{"compound": "otherwise H-covered Ge(110)", "system": "reaction GeH3SiH3(g) → GeH3* + SiH3* (dissociative adsorption) at two bonded surface atoms (bare Ge and bare Ge), 1.36 nm² cell", "method": "HSE06-D3(BJ)//r2SCAN+rVV10 with a ωB97M-V cluster correction", "remark": "not checked against measurements", "energy of adsorption before reaction, with negative values for bound states [eV]": -0.53}
{"compound": "wurtzite GaN", "space_group": "P63mc", "system": "Li on Ga's site next to Mn on Ga's site, charge -2, spin 2, about Cs symmetry, nucleus: Ga with 4 N at 1.89 to 1.96 Å, 3.15 Å from the atom with the most spin, mean of 2 alike", "method": "hybrid DFT (HSE06)", "nuclear quadrupole coupling constant (NQCC) of gallium-69 [MHz]": -15.7, "EFG asymmetry parameter η": 0.09, "net spin within the atom's Voronoi cell [electrons]": 0.015, "local s-channel spin population (PAW-sphere projection) [electrons]": 0.007, "p-projected spin magnetization within the atom's PAW sphere [electrons]": 0.012}
{"compound": "clean h-La₂O₃(0001) surface", "system": "surface O atom (bonded to O and 3 La; 1.4 Å below the adsorbate-free surface's top heavy atom) beside reacted F2 (split into 2 × F (on La)), surface coverage 0.83 nm⁻²", "method": "r2SCAN on r2SCAN+rVV10 geometries", "remark": "other products may be lower; a little less sure, as it converged slowly", "net Bader charge of the core-ionized oxygen atom, core-hole charge included [e]": -0.46}
{"compound": "dissociation of adsorbed CH₃CH₂I into adsorbed CH₃CHI and H on Ir(111) at an EtCp precoverage of 1.9 nm⁻²", "system": "supercell area of 1.61 nm²", "method": "r2SCAN+rVV10//rev-vdW-DF2", "remark": "the same calculation in rev-vdW-DF2 missed its lab check on clean surfaces' barriers; any barrier to entering the layer is left out; a reactant or product has no intact minimum", "apparent activation energy relative to the gas-phase reactant [eV]": -0.15}
{"compound": "bare anatase TiO₂(001) after fluorine-for-oxygen substitution (3.1 O nm⁻² replaced, F:O exchange ratio 2:1)", "system": "reaction O(surface) + 2 HF(g) → 2 F(surface) + H2O(g), 1.28 nm² supercell", "method": "r2SCAN+rVV10", "remark": "not checked against measurements; the starting surface has a lower form", "average reaction energy from zero to this coverage [eV]": -2.50, "coverage-averaged reaction energy, 1.6 nm⁻² → this coverage [eV]": -2.00}
{"compound": "wurtzite AlN", "space_group": "P63mc", "system": "Si on Al's site next to Ti on Al's site, charge -1, spin 3/2, about C1 symmetry, nucleus: Al with 4 N at 1.84 to 1.95 Å, 2.9 Å from the atom with the most spin", "method": "DD-PBE0 on HSE06 geometries", "remark": "the isotropic part lacks core polarization", "isotropic ²⁷Al HFCC [MHz]": 1.23, "²⁷Al anisotropic hyperfine constant b (A∥ = a + 2b) [MHz]": 2.49}
{"compound": "β-gallia", "space_group": "C2/m, No. 12", "system": "C_O-Be_Ga pair, lowest-energy structure taken separately for each charge", "method": "DD-r2SCAN", "remark": "its two charges lie on unlike sites or axes; not checked against measurements", "charge-state transition level (3+/+) referenced to the VBM [eV]": 3.59, "shift per unit pressure of the (+3/+1) defect level measured from the valence band edge, ET − EV [meV/GPa]": -4, "d(EC − ET)/dp, +3/+1 level [meV/GPa]": 49}
{"compound": "tantalum mononitride", "space_group": "P6̄2m, No. 189", "system": "Au_Ta, lowest-energy inequivalent site", "method": "optB86b-vdW on r2SCAN geometries", "remark": "not checked against measurements; may not be converged with the cell's size", "Au impurity formation energy, referenced to bulk Au and bulk Ta [eV]": 4.97}
{"compound": "clean (0001) face of Al₂O₃ in the alpha phase", "system": "surface Al atom (bonded to 3 O, and to N of the adsorbate; 0.3 Å above the adsorbate-free surface's top heavy atom) beside intact adsorbed HNEtMe, surface coverage 0.73 nm⁻²", "method": "PBEsol ΔSCF on r2SCAN+rVV10 geometries", "remark": "its calibration, in a metal, may not carry over", "BE(Al 2p3/2) relative to E_vac of the surface prior to adsorption (single-line experimental calibration) [eV]": 78.11}
{"compound": "the aqueous conversion of [Bi(C3H4N2)2(H2O)6]³⁺ (dodecahedral, singlet, ligand bound by 2 ring N, protonated at ring N ×2) to [Bi(C3H4N2)2(H2O)5]³⁺ (pentagonal bipyramidal, singlet, ligand bound by 2 ring N, protonated at ring N ×2)", "system": "balanced by liquid water; ligand, in any protonation state: imidazole", "method": "LC-ωPBE-D3(BJ)/SMD//B3LYP-D4 with no outer waters", "remark": "not checked against measurements", "standard Gibbs energy difference (products − reactants) at 25 °C [kJ/mol]": -8.1}
{"compound": "amorphous gallium zinc oxide with an atomic Ga:Zn ratio of 2:1", "system": "O atom (bonded to 1 Ga and 3 Zn; 2.87 Å from the defect) at interstitial H (charge -1; as H on metal; nearest metals Ga at 1.6 Å, Zn at 1.8 Å, Ga at 2.9 Å, Ga at 3.2 Å and Zn at 3.2 Å)", "method": "DFT (r2SCAN)", "remark": "such values missed their lab check; a learned potential made the glass; usually not the lowest form at this charge", "¹⁷O NMR quadrupolar coupling parameter C_Q [MHz]": 3.40, "EFG asymmetry parameter η": 0.36}
{"compound": "palladium", "space_group": "Fm3̄m, No. 225", "system": "one bromine atom captured by a single vacancy, exposed to Br₂ gas at 1 bar, equilibrium vacancy population, compound formation suppressed", "method": "RPBE on rescaled r2SCAN geometries", "remark": "not checked against measurements; run without spin, though r2SCAN would give the crystal moments", "log₁₀ solubility of Br (Br/host atomic ratio) at 100 °C": -23.1, "log₁₀ solubility of Br (Br/host atomic ratio) at 400 °C": -14.3, "log₁₀ solubility of Br (Br/host atomic ratio) at 800 °C": -10.1}